Calculated properties

At the r2SCAN level, a Ga atom (bonded to 5 O; 2.60 Å from the defect) at interstitial H (charge -1; as a hydroxyl; nearest metals Ga at 2.4 Å, Ga at 2.6 Å, Zn at 2.9 Å, In at 2.9 Å and Zn at 3.0 Å) in InGaZnO4 in the amorphous phase (remark: not checked against measurements; a learned potential made the glass; it may ionize in a larger cell; metals trap two of the electrons, and in HSE06 such forms are almost never as stable as charge +1; includes a lasting rearrangement of the glass; without the cell's charged background, about 0.2 eV higher per unit of positive charge; with the core hole its sign may differ) shows an initial-state Ga 1s binding-energy shift (relative to its element's mean in the defect-free film) of 0.29 eV and an initial-state Ga 1s binding-energy shift (relative to the same atom without the defect) of 0.19 eV.